With r2SCAN with spin-orbit coupling, we obtain for antimony arsenide in #55 an inversion energy by r2SCAN (negative if inverted) of -0.02 eV. Calculations on Sb4Te3 in #166 with r2SCAN with spin-orbit coupling yield an inversion energy by r2SCAN (negative if inverted) of -1.09 eV. Calculations on Sn3Sb2Te6 in #166 with r2SCAN with spin-orbit coupling yield an inversion energy by r2SCAN (negative if inverted) of -0.46 eV. Calculations on La2GeS in #166 with r2SCAN with spin-orbit coupling yield an inversion energy by r2SCAN (negative if inverted) of -0.40 eV.